DFT results

| crystal | system | functional | remark | axial ⁹¹Zr hyperfine coupling b (A∥ = a + 2b) [MHz] |
|---|---|---|---|---|
| baddeleyite (zirconia) | pair made of tantalum replacing zirconium and strontium replacing zirconium (Ta$_{\mathrm{Zr}}$–Sr$_{\mathrm{Zr}}$), charge 0, spin 1/2, about C1 symmetry, nucleus: Zr with 7 O at 2.04 to 2.31 Å, 3.91 Å from the atom with the most spin | HSE06 | this charge is never the stable one; the isotropic part lacks core polarization | -3.49 |